First-principles data

oxygen-vacancy–fluorine complex near the interface of an amorphous La₂O₃ film on amorphous SiO₂ (distance from interface 1 into the amorphous La₂O₃: 0.5 Å) was studied in r2SCAN (remark: one site in one model; includes a wider rearrangement of the stack; the same calculation in HSE06 missed its lab check), where its (+1/-1) charge transition level above the VBM of amorphous La₂O₃ equals 2.73 eV.